Calculated properties

crystal  space group  system  functional  remark  result
Hf2CSb(11-20) slab  R-3m  film 8.5 angstroms in thickness  PBEsol  -  density of states within about 0.2 eV of the Fermi level 0.553 states/eV per atom
AlB2-type BaGa2  P6/mmm  (11-20) surface, 17.5 Å film  vdW-DF-cx  -  density of states within about 0.2 eV of the Fermi level 0.781 states/eV per atom
Ru2IrCo(11-20) slab  P-6m2  film 5.3 angstroms in thickness  HSEsol  -  density of states within about 0.2 eV of the Fermi level 0.508 states/eV per atom; spin polarisation near the Fermi level -5.23 %; largest spin moment on one atom 2.264 μB
Ti2GaSi3(010) slab  Amm2  film 7.1 angstroms in thickness  PBEsol  -  density of states within about 0.2 eV of the Fermi level 0.599 states/eV per atom
Ti2Ru3Ni2Al3  P4mm  -  HISS  -  density of states within about 0.2 eV of the Fermi level 0.171 states/eV per atom
HfZrCN(11-20) slab  P3m1  film 6.4 angstroms in thickness  BEEF-vdW  -  density of states within about 0.2 eV of the Fermi level 0.415 states/eV per atom
La4InGa3(11-20) slab  R-3m  film 8.0 angstroms in thickness  r2SCAN  doubtful: the cell's symmetry or starting geometry may have kept it from a lower structure  density of states within about 0.2 eV of the Fermi level 1.119 states/eV per atom
FeCo4(0001) slab  R-3m  film 8.0 angstroms in thickness  optB88-vdW  -  density of states within about 0.2 eV of the Fermi level 1.129 states/eV per atom; spin polarisation near the Fermi level -72.16 %; largest spin moment on one atom 2.619 μB